{"formula": "TlIn4I4Br", "sg": "Immm", "xc": "HSE", "computed band-gap energy [eV]": 1.9}
{"formula": "CaSnAs2", "sg": "I-42d", "xc": "DFT-LDA", "cell volume per atom [Å³ per atom]": 28}
{"formula": "LiLa2CuO2S2", "sg": "P-4m2", "xc": "r²SCAN", "unit-cell parameter a [Å]": 3.999, "lattice parameter c [Å]": 8.561, "calculated density [g cm⁻³]": 5.392, "nearest-neighbor distance averaged over all atoms [Å]": 2.385, "distance from oxygen to the closest atom in its first coordination shell [Å]": 2.362, "longest O–X distance (X = first-shell neighbor) [Å]": 2.362}
{"formula": "TiMoAlN", "sg": "P-6m2", "xc": "MS-B86bl", "heat of formation [eV/atom]": -0.6}
{"formula": "Zr2Nb2VN5", "sg": "P3m1", "xc": "GGA-PBEsol", "elastic stiffness c33 [GPa]": 751.4, "elastic stiffness c44 [GPa]": 154.9, "Poisson's ratio (Voigt–Reuss–Hill average)": 0.243, "polycrystalline longitudinal elastic wave velocity vl [km s⁻¹]": 8.374, "vt (polycrystal) [km s⁻¹]": 4.879, "Debye temperature (elastic) [K]": 730.6}
{"formula": "ReAlSn", "sg": "I4mm", "xc": "PET-OMat-S (machine-learned potential)", "heat of formation [eV/atom]": 0.0}
{"formula": "Pb3SnSe3Te", "sg": "R3m", "xc": "r2SCAN+rVV10", "cell volume per atom [Å³ per atom]": 30}
{"formula": "IrRhZnAl", "sg": "F-43m", "xc": "SevenNet-l3i5 (machine-learned potential)", "polycrystalline longitudinal elastic wave velocity vl [km s⁻¹]": 4.877, "vt (polycrystal) [km s⁻¹]": 2.233, "Debye temperature (elastic) [K]": 312.5}
{"formula": "BaScCuSe3", "sg": "Cmcm", "xc": "GGA-PBEsol", "heat of formation [eV/atom]": -1.5}
{"formula": "CoRh2In", "sg": "Fm-3m", "xc": "r²SCAN", "heat of formation [eV/atom]": -0.2}
{"formula": "Sr3AlO", "sg": "Pm-3m", "case": "on the lattice of Sr3InO", "xc": "r²SCAN", "mean density of states in a window of roughly ±0.2 eV centred on EF [states/eV per atom]": 0.881}
{"formula": "LaSi2NbO8", "sg": "I-4m2", "xc": "DFT-LDA", "heat of formation [eV/atom]": -3.1}
{"formula": "Sb2Te5", "sg": "Fdd2", "xc": "PBE0-1/3", "computed band-gap energy [eV]": 2.0}
{"formula": "TiNb2Mn", "sg": "Immm", "xc": "r²SCAN", "calculated density [g cm⁻³]": 7.621, "nearest-neighbor distance averaged over all atoms [Å]": 2.651, "unit-cell parameter a [Å]": 3.148, "b-axis lattice constant [Å]": 4.411, "lattice parameter c [Å]": 9.059, "mean bond length between the Ti site and its 14 nearest neighbours [Å]": 2.921}
{"formula": "YTlSSe", "sg": "P-6m2", "xc": "SevenNet-l3i5 (machine-learned potential)", "heat of formation [eV/atom]": -1.4}
{"formula": "Zn3Si5", "sg": "R-3m", "xc": "r²SCAN", "heat of formation [eV/atom]": 0.5}
{"formula": "BaZnGe3", "sg": "I4mm", "xc": "GGA-PBEsol", "remark": "without LO-TO splitting", "top zone-centre optical mode [cm-1]": 204}
{"formula": "CaRuO4", "sg": "I41/a", "case": "-1% biaxial strain in the (001) plane", "xc": "optB88-vdW", "total magnetic moment per atom [μB/atom]": 0.0}
{"formula": "Ga4AsBi3", "sg": "P-43m", "xc": "HSE", "mean density of states in a window of roughly ±0.2 eV centred on EF [states/eV per atom]": 0.024, "polycrystalline shear modulus in the Voigt-Reuss-Hill approximation [GPa]": 28.99, "E_Hill [GPa]": 72.34, "elastic stiffness c11 [GPa]": 75.41, "elastic stiffness c12 [GPa]": 33.98, "elastic stiffness c44 [GPa]": 36.31}
{"formula": "GaSb (gallium(III) antimonide)", "sg": "P42/mnm", "xc": "HSE", "computed Eg (direct) [eV]": 0.772, "expt.": "GaSb (zincblende, F-43m): band gap = 0.73 eV (300 K)"}
{"formula": "Mg2Zn2Se3S", "sg": "Pc", "xc": "HSE", "computed band-gap energy [eV]": 3.2}
{"formula": "Zn6Se2Te3S", "sg": "C2", "xc": "rev-vdW-DF2", "mean density of states in a window of roughly ±0.4 eV centred on EF [states/eV per atom]": 0.310}
{"formula": "Ti4Ga2CN", "sg": "P-3m1", "xc": "GGA-PBEsol", "elastic stiffness c44 [GPa]": 124.3, "Poisson's ratio (Voigt–Reuss–Hill average)": 0.205, "polycrystalline longitudinal elastic wave velocity vl [km s⁻¹]": 7.416, "vt (polycrystal) [km s⁻¹]": 4.515, "Debye temperature (elastic) [K]": 631.4}
{"formula": "HgBe3S2Se2", "sg": "Pmm2", "xc": "r²SCAN", "remark": "without LO-TO splitting", "top zone-centre optical mode [cm-1]": 597}